At the r2SCAN level, CsCu2Cl3 (Cmcm) (+0.8% biaxial strain in the (001) plane) (remark: doubtful) shows a directional harmonic mean hole mass ⟨1/mh*⟩⁻¹ of 4.126 m_0.